According to r²SCAN+rVV10, a gold interstitial defect in MgZnSe<sub>2</sub> [No. 115] (chemically ordered alloy) has a Bader charge of the Au atom in charge state +1 of -0.13 e and a Bader charge of the Au atom in charge state -1 of -1.09 e.

According to r2SCAN meta-GGA, substitutional gold on the yttrium site in YAl<sub>3</sub>N<sub>4</sub> [No. 8] (chemically ordered alloy) has a Bader charge of the Au atom in charge state +2 of -0.07 e, a Bader charge of the Au atom in charge state 0 of 0.42 e, a Bader charge of the Au atom in charge state -1 of 0.23 e and a Bader charge of the Au atom in charge state -2 of -0.04 e.